First-principles data

| Crystal | Symmetry | Theory | Remark | ΔEf [eV per atom] |
|---|---|---|---|---|
| GaBa4 | I4/m | HSE | - | -0.2 |
| CuAsSe4 | I4_1md | r²SCAN | - | 0.2 |
| CoLiNaS2 | Cm | HSE | - | -1.2 |
| K2CaPbI6 | Fm-3m | MACE-MPA-0 (machine-learned potential) | - | -1.3 |
| HfLa3N2 | I4/mmm | HSE | doubtful: it includes the strain energy of another functional's geometry | -1.0 |
| Al5Ga3N7P | P3m1 | vdW-DF2 | - | -1.0 |
| TlLaS2 | R-3m | MACE-MPA-0 (machine-learned potential) | - | -1.5 |
| ordered Sr0.25Ca0.75O3 | C2 | SevenNet-l3i5 (machine-learned potential) | - | -1.4 |
| anti-CdI2-type Ti2O | - | mBEEF | - | -1.9 |
| Co7Ge | Fm-3m | r²SCAN | - | 0.0 |
| GaBiSeO6 | P312 | SCAN+rVV10 | - | -1.3 |
| GaRuMn2N | P4/mmm | RPA@PBEsol | doubtful: it includes the strain energy of another functional's geometry | -0.2 |
| AlCuZr | Imma | LAK | doubtful: it includes the strain energy of another functional's geometry | -0.4 |
| Cd2RuZr6 | P-62m | GGA-PBEsol | - | -0.2 |
| BaLiTeF | P4/nmm | r²SCAN | - | -2.6 |
| CuPd2Zr3 | Cmmm | GGA-PBEsol | - | -0.4 |